* Sb on S's site in free-standing monolayer 1T-HfS2: dielectric-dependent range-separated hybrid r2SCAN (remark: a further charge may be stable) highest stable charge state 2 e, minimum stable charge state -1 e
* zinc-blende GeSi [F-43m], Y on Ge's site: DD-RSH-CAM (remark: this method missed its lab check) maximum stable charge state 1 e, lowest thermodynamically stable charge state -1 e
* diamond-cubic Ge [Fd-3m], Sb on Ge's site: DD-RSH-CAM (remark: this method missed its lab check) maximum stable charge state 1 e, lowest thermodynamically stable charge state 0.00 e
* ZrO₂ [No. 29], H substitutional on O, on the 4a site with 3 Zr + 1 O neighbours at a mean 2.23 Å: DD-RSH-CAM (remark: the carriers may be the host's own; a further charge may be stable; this method missed its lab check) maximum stable charge state 1 e, lowest thermodynamically stable charge state -1 e
* cristobalite-like GeSe₂ [No. 122], Fe substitutional on Ge: DD-RSH-CAM (remark: a charge may not be stable; this method missed its lab check) maximum stable charge state 1 e
* ordered Sc₀.₁₂₅Al₀.₈₇₅N [No. 8], C interstitial, an ordered alloy: DD-RSH-CAM (remark: a lower state may be missing; this method missed its lab check) maximum stable charge state 4 e, lowest thermodynamically stable charge state -2 e
* cubic BAs [No. 216], Ti interstitial: r2SCAN with HSE06 band edges (remark: a lower state may be missing; a charge may not be stable) maximum stable charge state 2 e
* gamma-InSe, H substitutional on Se, on the 3a site with 3 In neighbours at a mean 2.65 Å: DD-RSH-CAM (remark: a further charge may be stable; this method missed its lab check) maximum stable charge state 1 e, lowest thermodynamically stable charge state -1 e
* monoclinic HfO₂ [No. 14], Ar interstitial: r2SCAN with HSE06 band edges (remark: the carriers may be the host's own; a lower state may be missing) maximum stable charge state 2 e, lowest thermodynamically stable charge state -1 e
* zinc-blende InAs [F-43m], Mg on In's site: r2SCAN+rVV10 with HSE06 band edges (remark: this method missed its lab check) maximum stable charge state 0.00 e, lowest thermodynamically stable charge state -1 e
* rhombohedral GeTe, Na interstitial: DD-RSH-CAM (remark: a lower state may be missing; a further charge may be stable; this method missed its lab check) maximum stable charge state 1 e, lowest thermodynamically stable charge state 0.00 e
* rutile GeO₂ [No. 136], Si interstitial: r2SCAN with HSE06 band edges (remark: a further charge may be stable; a lower state may be missing) maximum stable charge state 4 e, lowest thermodynamically stable charge state 0.00 e